First-principles data

Within SCAN+rVV10, Y2GaCu3O6 (space group C2/m) (remark: doubtful: the cell and its end members may not have kept one structure) is found to have a ΔH_mix relative to YCuO2 (R-3m) and GaCuO2 (R-3m) of 59.02 meV atom⁻¹.